Calculated properties

When B1 tantalum carbide is calculated with DFT (PBEsol), the electronic density of states near the Fermi level (within about 0.2 eV) is 0.312 states/eV per atom and the mean Fermi velocity ⟨v_F⟩ is 9.633 10⁵ m/s. We ran DFT (PBE) on AlCoPtNi (space group Pmmm) (+1% uniaxial strain along [001]) and found that its electronic density of states near the Fermi level (within about 0.2 eV) is 1.001 states/eV per atom, its mean Fermi velocity ⟨v_F⟩ is 2.286 10⁵ m/s, its spin polarization around the Fermi energy is -69.24 % and its maximum local spin moment is 1.360 μB. When ReNiAs (space group #216) (in the ReNiSb lattice) is calculated with DFT (PBEsol), the electronic density of states near the Fermi level (within about 0.2 eV) is 1.709 states/eV per atom, the mean Fermi velocity ⟨v_F⟩ is 1.891 10⁵ m/s, the spin polarization around the Fermi energy is -19.19 % and the maximum local spin moment is 1.297 μB. We ran DFT (PBEsol) on B1 hafnium nitride and found that its electronic density of states near the Fermi level (within about 0.2 eV) is 0.301 states/eV per atom and its mean Fermi velocity ⟨v_F⟩ is 11.02 10⁵ m/s. When W₂V₃C₅ (space group #119) (in the W₂Si₃C₅ lattice) is calculated with DFT (LDA), the electronic density of states near the Fermi level (within about 0.2 eV) is 0.594 states/eV per atom. We ran r²SCAN+D4 on NaSb (space group #194) (initially NiAs-type) and found that its electronic density of states near the Fermi level (within about 0.2 eV) is 0.480 states/eV per atom. We ran rev-vdW-DF2 on SbBN₂ (space group #187) (in the AlBN₂ lattice) and found that its electronic density of states near the Fermi level (within about 0.2 eV) is 0.312 states/eV per atom. We ran DFT (PBEsol) on NbSiC₂ (space group #156) and found that its electronic density of states near the Fermi level (within about 0.2 eV) is 0.385 states/eV per atom. When RuNiGe₂ (space group #123) (+3% (001) biaxial strain, out-of-plane dimension fixed) is calculated with WC, the electronic density of states near the Fermi level (within about 0.2 eV) is 0.673 states/eV per atom. We ran WC on Mo₂Rh₃ (space group #164) and found that its electronic density of states near the Fermi level (within about 0.2 eV) is 1.314 states/eV per atom. When In2PSb (space group R-3m) is calculated with DFT (PBEsol), the electronic density of states near the Fermi level (within about 0.2 eV) is 0.472 states/eV per atom and the mean Fermi velocity ⟨v_F⟩ is 8.131 10⁵ m/s. We ran DFT (PBEsol) on an isolated sheet of ordered TiS₀.₅Se₁.₅ and found that its electronic density of states near the Fermi level (within about 0.2 eV) is 0.243 states/eV per atom. We ran DFT (PBEsol) on ZrPtGe2 (space group Pmc21) (on the lattice of ZrNiGe2) and found that its electronic density of states near the Fermi level (within about 0.2 eV) is 0.482 states/eV per atom. When Pd₂InAs (space group #31) is calculated with DFT (PBEsol), the electronic density of states near the Fermi level (within about 0.2 eV) is 0.280 states/eV per atom. We ran DFT (PBE) on Cu₆Zn (space group #166) (ε_biax = +1.5% in the (0001) plane) and found that its electronic density of states near the Fermi level (within about 0.2 eV) is 0.286 states/eV per atom. When Ag3Cu3Sn2 (space group Pmm2) (+1.5% shear strain between [010] and [001]) is calculated with revPBE, the electronic density of states near the Fermi level (within about 0.2 eV) is 0.281 states/eV per atom.